Calculated properties

ordered Ga₀.₆Al₀.₄P in Cm, #8, (010) facet, t_film = 5.7 Å by HSE06@PBE -> conduction band minimum below the vacuum level 4.9 eV
Al₂Ti₃Y₃C₂ in Cmm2, #35, Zn at the Al position (12-fold site), 1 out of 6 by r²SCAN -> substitution energy E_sub 0.5 eV
NiAs-type CrTe in P63/mmc, (11-20) surface, 8.1 Å film by HSE (remark: doubtful: this k-mesh is coarse for a metal) -> vacuum work function 4.4 eV
PtTiSe₂Te₂ in Pm, #6 by optB88-vdW -> N(E) within ~0.2 eV of EF 0.198 states/eV per atom
NbW2S6 in Cm by PBE+D3(BJ) -> lattice parameter a 5.561 Å, unit cell dimension b 9.632 Å, unit-cell parameter c 6.174 Å, calculated density 6.872 g/cm^3, mean NN distance 2.413 Å, lattice angle β of the conventional cell 107.4 degrees
Ag₂Na₄SbAs in Amm2, #38 by revPBE -> directionally averaged hole effective mass (harmonic mean) 0.442 m_0
Nb₃Ga₂AlN₈ in Pm, #6 by DFT-LDA -> calculated density 4.748 g/cm^3, mean NN distance 1.868 Å, lattice parameter a 8.278 Å, unit cell dimension b 3.261 Å, unit-cell parameter c 8.310 Å, lattice angle β of the conventional cell 119.7 degrees
Nb₃Ta₂CN₄ in I4/mmm, #139, (110) facet, t_film = 6.6 Å by GGA-PBE (remark: doubtful: it includes the strain energy of another functional's geometry) -> specific surface energy 1.4 J/m^2
Na₂HCl in C2/m, #12, O at the Cl position, +0.5% (10-10) biaxial strain ({211} of the parent cubic lattice), 1 out of 9 replaced by MACE-MPA-0 (machine-learned potential) -> substitution energy E_sub 0.1 eV
Al₁₂MoNb₂Ta in Pmmm, #47 by r²SCAN -> lattice parameter a 3.823 Å, unit cell dimension b 7.630 Å, unit-cell parameter c 8.483 Å
In3Al3AsSb5 in Pmm2, neutral Sb-on-In antisite (site 3 of 3), 24-atom cell, from the pure elements by r²SCAN -> E_form 1.9 eV
ordered Zr₀.₂₅Ti₀.₇₅S₂ in Cmmm, #65 by MACE-MPA-0+D3(BJ) (machine-learned potential) -> E_f -1.3 eV/atom